crystal, symmetry, case, functional, remark, result
YbPb(1 1 0) surface, P4/mmm, 10.0 Å film, DFT-r2SCAN, -, E_vac − EF 3.18 eV
Sc2Ti2Ge2N, I4/mmm, -, PET-MAD-S 1.6 (machine-learned potential), -, minimum optical phonon frequency ω_min at the Γ point (imaginary modes negative) 121.0 cm-1
Zr3N2, Immm, "neutral N monovacancy (VN), 35-atom cell, Zr-rich", DFT-r2SCAN, -, defect formation enthalpy ΔHf 0.14 eV
TiMo2TaSe8, Pmm2, "Sb substitutional on Mo (SbMo) (site 2 of 2), 1 in 8", r²SCAN+rVV10, -, a-axis lattice constant 3.419 Å; b lattice parameter 12.94 Å; c lattice constant 5.918 Å; mean distance between the dopant and its 6 nearest neighbours 2.737 Å; relative change in mean atomic volume 1.990 %
PtCoGe, P3m1, -, BEEF-vdW, doubtful: it includes the strain energy of another functional's geometry, E_form -0.11 eV atom⁻¹
Zr3Fe2Rh(1 0 1) surface, P4/mmm, 12.0 Å film, DFT-PBEsol, -, E_vac − EF 3.83 eV
Hf2SnSb3, P-4m2, "neutral Sn monovacancy (VSn), 24-atom cell", LDA+SOC, -, N(E) within ~0.4 eV of EF 0.381 states/eV per atom
TiBi2, Fddd, "(010) surface, 10.1 Å film", HISS, doubtful: it includes the strain energy of another functional's geometry, surface energy σ 0.79 J m⁻²
Ba4LaRu3O12, C2/m, "Mn substitutional on Ru (MnRu) (site 1 of 2), 1 in 6", HSE03, -, net spin magnetisation per cell 13 Bohr magnetons; largest on-site spin moment 2.614 Bohr magnetons
Z phase (TaCrN), -, -, DFT-r2SCAN, -, N(E) within ~0.2 eV of EF 0.338 states/eV per atom
MgPt2In, P4/mmm, -, DFT-HSE06, -, N(E) within ~0.4 eV of EF 0.229 states/eV per atom
GeAs2Te4, R-3m, "Rh substitutional on Te (RhTe) (3-fold site), 1 in 16", DFT-HSE06, doubtful: it includes the strain energy of another functional's geometry, substitution energy E_sub -0.66 eV
La3Ti2N6(1 0 1) surface, I4/mmm, 11.6 Å film, r²SCAN+SOC, -, E_vac − EF 4.16 eV
Bi4TeSeS, P2_1/m, -, r²SCAN+D3(BJ), -, crystal density 8.108 g cm⁻³; average nearest-neighbor distance 2.940 Å; a-axis lattice constant 7.409 Å; b lattice parameter 4.285 Å; c lattice constant 14.09 Å; angle β between the conventional lattice vectors a and c 100.2 °
In5Ga3Se5S3, P3m1, "Sb substitutional on S (SbS) (site 1 of 3), 1 in 9", rVV10, doubtful, substitution energy E_sub 1.42 eV
Al7PSb6, I-4m2, "B substituting for Al (site 1 of 4), 1 in 14", DFT-HSE06, -, computed maximum gap around the Fermi energy 1.369 eV; computed energy separation between the highest filled and lowest empty states 1.369 eV
Ti2PtAgAl2, P-6m2, -, DFT-PBEsol, -, N(E) within ~0.2 eV of EF 0.813 states/eV per atom; GH 55.93 GPa; polycrystalline Young's modulus (Hill) 149.0 GPa; elastic modulus C11 269.2 GPa; elastic modulus C12 117.3 GPa; elastic modulus C13 96.04 GPa
V2MoMn, -, "(110) film, about 8 Å thick", DFT-r2SCAN, -, E_vac − EF 4.75 eV
VRuNiGa, I-4m2, "Mn substitutional on Ni (Mn_Ni), 1 in 8", DFT-PBEsol, doubtful: the reference from which the result counts may be unsound, substitution energy E_sub 0.15 eV
niobium triselenide, P2_1/m, -, r²SCAN+rVV10, -, N(E) within ~0.4 eV of EF 0.308 states/eV per atom
Zr4Ti3N7, P-1, "neutral Ti monovacancy (VTi) (site 2 of 2), 28-atom cell", DFT-r2SCAN, -, N(E) within ~0.4 eV of EF 0.308 states/eV per atom
SrCa2Zn2Si2(11-20) surface, R-3m, 8.3 Å film, r²SCAN+SOC, -, N(E) within ~0.2 eV of EF 0.547 states/eV per atom
Li2CaMgCl6, R3, "Zn substitutional on Mg (ZnMg), 1 in 4", DFT-HSE06, -, computed maximum gap around the Fermi energy 6.229 eV; computed energy separation between the highest filled and lowest empty states 6.229 eV
RhPd4Pt4, Cm, -, HISS, -, volume per atom 14.7 Å³/atom
CdI3, C2, "neutral I monovacancy (VI) (site 1 of 4), 32-atom cell", DFT-HSE06, -, computed maximum gap around the Fermi energy 1.482 eV; computed energy separation between the highest filled and lowest empty states 0.061 eV; net spin magnetisation per cell 1 Bohr magnetons; largest on-site spin moment 0.168 Bohr magnetons
LiCaAs, -, "film with its surfaces parallel to the (001) planes, about 8 Å thick", PBEsol+D3, -, conduction band minimum below the vacuum level 1.94 eV
Ca2Ag7AuP4, Pm, -, DFT-PBEsol, -, N(E) within ~0.4 eV of EF 0.176 states/eV per atom
Bi2AsSe(10-10) surface, R-3m, 10.6 Å film, DFT-HSE06, doubtful: it includes the strain energy of another functional's geometry, surface energy σ 0.12 J m⁻²
Ga3As2Sb, R3, "neutral Sb interstitial, 24-atom cell, from the pure elements", DFT-PBEsol, -, defect formation enthalpy ΔHf 2.86 eV
CoPt2Ni3(0 1 0) surface, Cm, 7.9 Å film, DFT-r2SCAN, -, net spin moment 0.90 μB/atom
Bi3Sb3S4Te5, P1, "two-dimensional crystal, 1 layer", HSE06+D3, -, cleavage energy Ecl 0.21 J m⁻²
Pt5Cu4(1 1 0) surface, I4/mmm, 11.4 Å film, DFT-r2SCAN, -, average nearest-neighbor distance 2.641 Å; vertical distance between the film's topmost and bottommost nuclei 9.438 Å; shortest interatomic contact 2.629 Å